DFT results

CrO3 in Amm2
functional: r²SCAN+rVV10 shifted to the HSE06 gap
onset of direct absorption at 1 per μm: 3.47 eV
theoretical onset above band gap: 0.65 eV
onset of direct absorption at 10 per μm: 3.65 eV
direct absorption at 589 nm: 0.00 per μm
efficiency of an ideal solar cell 0.5 μm thick by direct absorption: 1.1 %

ZnCdK2Cl6 in R-3
functional: r²SCAN+rVV10 shifted to the HSE06 gap
onset of direct absorption at 1 per μm: 4.23 eV
theoretical onset above band gap: 0.49 eV
onset of direct absorption at 10 per μm: 5.06 eV
direct absorption at 589 nm: 0.00 per μm
efficiency of an ideal solar cell 0.5 μm thick by direct absorption: 0.0 %

C7H10N2O in Pca2_1
functional: r²SCAN+rVV10 shifted to the HSE06 gap
onset of direct absorption at 1 per μm: 4.03 eV
theoretical onset above band gap: 0.07 eV
onset of direct absorption at 10 per μm: 4.25 eV
direct absorption at 589 nm: 0.00 per μm
efficiency of an ideal solar cell 0.5 μm thick by direct absorption: 0.0 %

BeBrCl in Ima2
functional: r²SCAN+rVV10 shifted to the HSE06 gap
onset of direct absorption at 1 per μm: 7.26 eV
theoretical onset above band gap: 0.22 eV
onset of direct absorption at 10 per μm: 7.72 eV
direct absorption at 589 nm: 0.00 per μm
efficiency of an ideal solar cell 0.5 μm thick by direct absorption: 0.0 %

LaRbCs2Br6 in P2_1/c
functional: r²SCAN+rVV10 shifted to the HSE06 gap
onset of direct absorption at 1 per μm: 5.95 eV
theoretical onset above band gap: 0.09 eV
onset of direct absorption at 10 per μm: 6.01 eV
direct absorption at 589 nm: 0.00 per μm
efficiency of an ideal solar cell 0.5 μm thick by direct absorption: 0.0 %

UCaSi2O7 in C2
functional: r²SCAN+U shifted to the HSE06 gap
onset of direct absorption at 1 per μm: 3.50 eV
theoretical onset above band gap: 0.10 eV
onset of direct absorption at 10 per μm: 5.99 eV
direct absorption at 589 nm: 0.00 per μm
efficiency of an ideal solar cell 0.5 μm thick by direct absorption: 0.8 %

C8H10Br2 in C2/c
functional: r²SCAN+rVV10 shifted to the HSE06 gap
onset of direct absorption at 1 per μm: 5.17 eV
theoretical onset above band gap: 0.02 eV
onset of direct absorption at 10 per μm: 5.21 eV
direct absorption at 589 nm: 0.00 per μm
efficiency of an ideal solar cell 0.5 μm thick by direct absorption: 0.0 %

AcLaLi2F8 in I-4
functional: r²SCAN shifted to the HSE06 gap
onset of direct absorption at 1 per μm: 9.56 eV
theoretical onset above band gap: 0.01 eV
onset of direct absorption at 10 per μm: 9.67 eV
direct absorption at 589 nm: 0.00 per μm
efficiency of an ideal solar cell 0.5 μm thick by direct absorption: 0.0 %